Computed values

Crystal  System  Functional  Remark  Nuclear quadrupole coupling constant C_Q of ¹⁷O [MHz]
amorphous InGaZnO₄ (a-InGaZnO₄)  O atom (bonded to 1 Ga and 3 Zn; 3.77 Å from the defect) at an O vacancy (charge 0; the missing O was bonded to 2 In, 1 Ga and 1 Zn; nearest metals In at 1.8 Å, Zn at 1.9 Å, Ga at 2.2 Å, In at 2.7 Å and Zn at 3.2 Å)  LAK on r2SCAN geometries  such values missed their lab check; a learned potential made the glass  4.61